Simulation summary

diffusion of the N vacancy along the (11-22) twin boundary in WC-type TaN
functional: GGA-PBEsol
remark: not checked against measurements
segregation energy from the same defect in bulk TaN (negative if bound): -1.46 eV